DFT results

* BaPdTl3 (I4mm): r2SCAN net moment 0.00 μB/atom
* AuV47N24 (Cm), (111) surface: r2SCAN surface energy 2.49 J/m2
* tetragonal Ba₂NbVO₆ (I4/mmm): HSE06 energy of formation -3.00 eV/atom
* Hg3Cd8ZnS12 (P1): HSEsol volume 24.2 Å³/atom
* tetragonal ZrNbN₂(210) slab (P4/mmm): r²SCAN+rVV10 surface energy 2.12 J/m2
* wolframite NiWO₄, neutral tungsten vacancy (V_W): r2SCAN change of the net moment by a vacancy 0.00 μB
* rhombohedral ordered Hf₀.₅Zr₀.₅N(10-14) slab (R-3m): the study of adsorption in HSE06 (starting from r²SCAN's structures) adsorption energy of H by HSE06 -0.37 eV, adsorption energy of S by HSE06 -1.47 eV, adsorption energy of H less that of S by HSE06 1.11 eV
* orthorhombic Y₂IrGa₃ (Pmc2₁): r²SCAN+rVV10 energy of formation -0.84 eV/atom
* Zr6CoGa2 (P-62m): r2SCAN density 6.94 g/cm³, energy above competing phases 11 meV/atom, cohesive energy 5.36 eV/atom, states at Fermi level 0.95 per eV per atom
* Heusler Rh₂MnSn (Fm-3m): r2SCAN density 10.29 g/cm³, energy above competing phases -82 meV/atom, cohesive energy 4.92 eV/atom, states at Fermi level 0.28 per eV per atom
* monoclinic SrCoRuO₅ (P2₁/c): r2SCAN largest atomic moment 1.64 μB, magnetisation 0.00 T, lead of parallel spins over the best other order -15 meV per magnetic atom
* hexagonal Re₂B₃(10-10) slab (P6₃/mmc): r2SCAN surface energy 3.37 J/m2
* CsGaS₂-mC16(010) slab (C2/c): r²SCAN+rVV10 surface energy 0.18 J/m2
* triclinic AgFe₂Mo₃O₁₂ (P-1): r²SCAN+U energy of formation -1.73 eV/atom
* CaBiMgTaO6 (Pc): the study of doping limits (r²SCAN, against HSE06's band edges) p-type doping limit above the valence-band top 1.21 eV, n-type doping limit below the conduction-band bottom 2.48 eV
* triclinic CuZn₃Ni₃₆O₄₀ (P-1): r²SCANh theoretical band gap 2.13 eV
* cubic SrVO3 (Pm-3m): r2SCAN density 5.47 g/cm³, energy above competing phases -15 meV/atom, cohesive energy 6.04 eV/atom
* L10 CrPt (P4/mmm): r2SCAN net moment 0.00 μB/atom
* monoclinic Ba₇ZrTa₈O₁₆N₈ (Pm): r2SCAN volume 13.9 Å³/atom
* Sr2Zn2As3 (C2/m), (010) surface, atoms: as cut: HSE06, as a correction to r²SCAN+rVV10 ionisation energy by HSE06 3.87 eV, electron affinity by HSE06 3.18 eV
* cubic LiPd₂Sn(110) slab (Fm-3m): RPBE adsorption energy of O by RPBE 1.01 eV, adsorption energy of CO by RPBE -0.94 eV, adsorption energy of O less that of CO by RPBE 1.956 eV
* Nb4SiC3 (P63/mmc): r2SCAN shear modulus 135 GPa, Young's modulus 345 GPa
* monoclinic Lu₂O₂(O₂) (C2/m), start: r²SCAN: GW (G0W0 from r²SCAN) theoretical band gap 6.43 eV
* rhombohedral Sn₂O₃ (R-3): G0W0 with spin-orbit coupling theoretical band gap 4.28 eV